Calculations on CF2C(O)CC(CF3)O* dissociation into CF3C(O)CCO* and CF2* on Ir(211) with harmonic transition-state theory on optB88-vdW//rev-vdW-DF2 (remark: the same calculation in rev-vdW-DF2 missed its lab check on barriers) yield a log10(kf/s⁻¹) at 200 °C of 7.0, a log10(kf/s⁻¹) at 300 °C of 8.2, a log10(kf/s⁻¹) at 400 °C of 9.0 and a log10 kb (s⁻¹ per site, unit coverages) at 300 °C of 2.4. Calculations on a Si atom (in ClSi; bonded to Cl, and to 3 Cu of the surface) of reacted SiCl2 (split into ClSi (on Cu) and Cl (on Cu)) on clean Cu(111) (coverage 1.14 × 10¹⁴ cm⁻²) with PBEsol ΔSCF on r2SCAN+rVV10 geometries (remark: not checked against measurements; other products may be lower) yield a Si 2p3/2 binding energy shift relative to Si bonded to 2 Cl in gas-phase SiCl2, with the work function of the adsorbate-free surface added of -4.46 eV. Calculations on isolated O adatom on an unsupported SnO monolayer with HSE06 hybrid DFT (remark: not checked against measurements) yield a binding energy of the free neutral atom to the sheet (positive if bound) of 3.75 eV. With HSE06 on r2SCAN+rVV10 geometries, we obtain for ZrO2:Ca (Pca2₁, 3.12% cation-site substitution, 1.56% of O sites vacant for charge balance) (no applied stress, one quasirandom Zr31CaO63 supercell, lowest-energy route found for polarity inversion of 32 f.u., path unconstrained) (remark: not checked against measurements) a switching barrier Eb of 26.7 meV per formula unit. With HSE06 hybrid DFT, we obtain for HfO2:Cd (Pca2₁, 6.25% cation-site substitution, 3.12% of O sites vacant for charge balance) (zero external stress, random alloy modelled by one Hf30Cd2O62 SQS) (remark: not checked against measurements) a calculated band-gap energy (counting any defect levels) of 4.7 eV. Calculations on an inhibitor layer of aniline (bound by aniline + OH* → C6H6N* + H2O) on m-ZrO2(-111) hydroxylated with 4.5 bridging OH nm⁻² (surface cell area 1.33 nm²) with optB88-vdW//r2SCAN+rVV10 (remark: r2SCAN+rVV10 missed its lab check on layers' densities and losses) yield a maximum coverage before sites run out or added molecules gain over 0.5 eV less than the first of 3.0 molecules per nm². Calculations on an O atom (bonded to 1 In and 3 Zn; to 2 In and 2 Zn without the defect; 3.05 Å from the defect) at an O vacancy holding two H (charge 0; as two H on metals; the missing O was bonded to 3 In and 1 Zn; nearest metals In at 2.1 Å, Zn at 2.3 Å, In at 2.5 Å, In at 2.6 Å and Zn at 3.4 Å) in amorphous 1:1:2 indium-gallium-zinc oxide with HSE06 on r2SCAN geometries (remark: such values missed their lab check; a learned potential made the glass; includes a lasting rearrangement of the glass) yield a nuclear quadrupole coupling constant C_Q of ¹⁷O of -2.86 MHz. Calculations on gaseous AlMe(tBu)⁻ (singlet, anion of: (tert-butyl)(methyl)aluminium) with ωB97X-D3(BJ) yield a minimum Al–C distance between central atom and ligand of 2.050 angstrom, a largest Al–C separation between centre and ligand of 2.091 angstrom and an angle between two Al–C bonds of 99 deg. Calculations on the reaction Al-O + NH3 → Al-NH2 + H-O of one molecule with one Al-O bond in HfAl2O5 in the amorphous state (reaction at Al in 4-fold O coordination, cleaving a representative 1.79 Å bond to O that is linked to 1 Al and 2 Hf at 120° and 128° to the cleaved bond) with r2SCAN+rVV10 (remark: a learned potential made the glass; other bonds change too; rough, as the saddle's unstable mode wasn't resolved; the attacked bond doesn't fully break; a higher saddle may lie on the way) yield a zero-point energy (ZPE) contribution to the transition state energy, referenced to the isolated molecule and the empty glass of 0.07 eV. With LAK on r2SCAN geometries, we obtain for an O atom (neighbours Zn at 2.01 Å (which has 4 O), Zn at 2.03 Å (4 O), In at 2.20 Å (5 O), In at 2.32 Å (6 O); 3.14 Å from the defect) at an O vacancy (charge +1; the missing O was bonded to 4 Zn; nearest metals Zn at 1.9 Å, Zn at 2.1 Å, Zn at 2.3 Å, Zn at 2.4 Å and Zn at 3.4 Å) in amorphous oxide of In and Zn in the atomic ratio 1:3 (remark: not checked against measurements; a learned potential made the glass; the structure isn't a minimum in HSE06; it may ionize in a larger cell; this form is never the stable one in HSE06) a ¹⁷O isotropic hyperfine coupling constant of -35.4 MHz, a principal value of A(¹⁷O) with the smallest magnitude of -29.6 MHz, a ¹⁷O hyperfine tensor eigenvalue of second-largest magnitude of -29.6 MHz and a ¹⁷O hyperfine principal value (largest in magnitude) of -46.9 MHz. With transition-state theory on rev-vdW-DF2//r2SCAN+rVV10, we obtain for the reaction N-AlMe(OiPr)* + NH3 → N-Al(NH2)(OiPr)* + CH4 (co-reactant's ligand exchange; following N-H* + AlMe2(OiPr) → N-AlMe(OiPr)* + CH4; the grafted Al is bonded to one N and two NH2 of the surface) on NH2/NH-terminated β-Si3N4(0001) (6.0 NH2 nm⁻², 6.0 NH nm⁻²) (1.50 nm² supercell) (remark: r2SCAN+rVV10 missed its lab check on barriers; a lower path may exist) a log₁₀ of the first-order rate constant for reaction from the adsorbed state, in s⁻¹, at 300 °C of 3.9 and a log₁₀ of the first-order rate constant for reaction from the adsorbed state, in s⁻¹, at 400 °C of 5.2. Calculations on the reaction Si2H6* → 2 SiH3* on Si-terminated ZrSi2(021) (axes c < a < b) with harmonic transition-state theory on RPBE//rev-vdW-DF2 (remark: a pose with a barely broken bond is lower; DFT didn't follow the whole path; the reactant is unbound in this method, so this means little) yield a log10(kf/s⁻¹) at 200 °C of 12.5, a log10(kf/s⁻¹) at 300 °C of 12.5 and a log10(kf/s⁻¹) at 400 °C of 12.5. With B2GP-PLYP-D3(BJ)//ωB97X-D3(BJ), we obtain for dissociative electron capture by gaseous C6F12O to give CF3CF2C(O)C(CF3)2 + F⁻ (parent molecule: perfluoro(2-methyl-3-pentanone)) (remark: not checked against measurements) a thermodynamic threshold (T = 0 K) of 1.02 eV. With HSE06 on r2SCAN geometries (VASP), we obtain for Si on As's site at the intrinsic stacking fault on (111) in GaAs (F-43m) (charge -1, relative to its site in the bulk on the polar fault's lower-energy side) (remark: not checked against measurements; uncertain by about 0.005 eV from the potential step across the fault) a segregation energy E_seg (negative if favourable) in locally hexagonal stacking, 0.4 Å from the fault centre on the anion-face side of 0.020 eV, a segregation energy in a hexagonally stacked layer 2.9 Å from the fault centre towards the cation face of 0.016 eV and a relative defect energy ΔE at a cubic (k) site 3.7 Å from the fault mid-plane towards the anion-polar face of 0.004 eV. With HSE06 hybrid DFT, we obtain for Cl on C's site next to a vacancy of C in 4H-SiC (P63mc) (4H polytype, charge +2, spin 1/2, on the quasi-cubic site of C and the quasi-cubic site of C, about C1 symmetry, nucleus: Si with 3 C at 1.87 to 1.90 Å and 1 Si at 2.65 Å, with the most spin) a N↑ − N↓ in the atom's Voronoi cell of 0.249 electrons, a s-orbital spin population in the atom's PAW sphere of 0.028 electrons, an integrated p spin density inside the atomic PAW sphere of 0.095 electrons and a d contribution to the site's PAW-sphere spin magnetisation of 0.006 electrons. With B2GP-PLYP-D3(BJ)//ωB97X-D3(BJ), we obtain for the gas-phase dissociative electron attachment e⁻ + GeH2Me2 → GeH2Me⁻ + CH3 (remark: not checked against measurements) a thermodynamic threshold (T = 0 K) of 2.01 eV. With HSE06 hybrid DFT, we obtain for a Ga atom (bonded to 1 O at 1.83 Å and 3 N at 1.99 to 2.01 Å; 0.5 Å into the Al0.25Ga0.75N from the interface at the metal face (0001) of Al0.25Ga0.75N) in a stack of SiO2 on the polar faces of Al0.25Ga0.75N (remark: one small model of the interface) a q_Ga (IAO, ground state) of 0.95 e. With scalar-relativistic r2SCAN, we obtain for the arsenic–xenon neutral-atom pair in isolation (lowest-lying electronic state obtained) an excitation energy from the lowest to the next electron configuration found at 0.7 Å of 0.59 eV, an excitation energy from the lowest to the next electron configuration found at 0.8 Å of 0.57 eV, an excitation energy from the lowest to the next electron configuration found at 2.4 Å of 0.74 eV, an excitation energy from the lowest to the next electron configuration found at 2.6 Å of 0.01 eV and an excitation energy from the lowest to the next electron configuration found at 2.8 Å of 0.60 eV. With HSE06 hybrid DFT, we obtain for Ga replacing Al in alpha-Al2O3 (R-3c) (charge -1, spin 1/2, about C3 symmetry, nucleus: Ga with 6 O at 2.00 to 2.26 Å, part of the defect and with the most spin) (remark: this charge is never the stable one) a nuclear quadrupole coupling constant (NQCC) of gallium-69 of 20.0 MHz, an EFG asymmetry parameter η of 0.00, a N↑ − N↓ in the atom's Voronoi cell of 0.442 electrons, a s-orbital spin population in the atom's PAW sphere of 0.425 electrons, an integrated p spin density inside the atomic PAW sphere of 0.007 electrons and a d contribution to the site's PAW-sphere spin magnetisation of 0.001 electrons. Calculations on the dissociation of adsorbed SiI2CH3 into adsorbed CH3 and SiI2 on the Si-terminated Mo3Si(110) surface with r2SCAN+rVV10//rev-vdW-DF2 (remark: the same calculation in rev-vdW-DF2 missed its lab check) yield an Ea from the adsorbed reactant of 1.52 eV. Calculations on CH3C(CH3)N adsorbed on Al/Ni-terminated NiAl(110) with rev-vdW-DF2 yield a total net Bader charge summed over the adsorbate atoms of -1.12 e, a work function change upon adsorption at one adsorbate per 0.94 nm² of -0.82 eV and a harmonic ν_max of the adsorbate of 3003 cm⁻¹. With r2SCAN+rVV10//rev-vdW-DF2, we obtain for SiH2I(ads) → SiHI(ads) + H(ads) on C54-TiSi2(131) (Si/Ti termination, a < b < c) (remark: not checked against measurements) a reaction energy with each species adsorbed separately of -0.37 eV. Calculations on the reaction O-H* + Ti(NMe2)4 → O-Ti(NMe2)3* + HNMe2 (Ti(NMe2)4 = tetrakis(dimethylamido)titanium) at a full inhibitor layer of aniline (bound by aniline + OH* → C6H6N* + H2O; 2.7 per nm²) on amorphous TiO2 with 4.1 OH per nm² (1.46 nm² cell) with HSE06-D3(BJ)//r2SCAN+rVV10 (remark: not checked against measurements; one patch of a glass that a learned potential made; the top may be a constrained point on the way into the layer) yield an energy of the transition state with respect to the separated reactants of -0.66 eV and an Ea from the adsorbed state of 0.65 eV. Calculations on Ir replacing Ga in InGaZnO4 (P2/m) (Ga and Zn ordered in rows, charge +1, spin 1/2, about Cs symmetry, nucleus: O with 1 Ir at 2.01 Å and 3 In at 2.21 to 2.29 Å, 2.01 Å from the atom with the most spin) with PBEsol on HSE06 geometries yield an a_iso(¹⁷O) of -1.00 MHz, a ¹⁷O anisotropic HFCC A_aniso (A∥ = A_iso + 2A_aniso) of -1.57 MHz, a CQ(¹⁷O) of -4.05 MHz and a N↑ − N↓ in the atom's Voronoi cell of 0.010 electrons.